Formula & Symmetry & Method & Calculated band gap [eV] \\
\hline
BaAuGaSe$_{3}$ & P4/n, no. 85 & r2SCAN & 1.42 \\